| compound | system | theory | remark | lower limit of log10 r_uptake(Mo(110)) − log10 r_uptake(SiO2) at 400 °C | maximum log10 ratio of uptake rates, Mo(110) over SiO2, at 400 °C (upper bound) |
|---|---|---|---|---|---|
| bare Mo(110) as against amorphous SiO2 with 4.1 × 10¹⁴ OH/cm² | initial uptake of MoCl5 after the inhibitor aniline (100 Pa; a full layer wherever it stays), gas-phase precursor at a pressure of 10 Pa | transition-state theory on optB88-vdW//r²SCAN+rVV10 (no better than guessing on published processes) | r2SCAN+rVV10 missed its lab check on sticking probabilities; first steps on ideal surfaces, not a film's selectivity; one patch of a glass that a learned potential made; the limits are for a further step that takes 1 s or no time; the slab has a lower form; this approach missed its lab check on selectivity; uptake on SiO2 may be too low | -1.0 | 0.4 |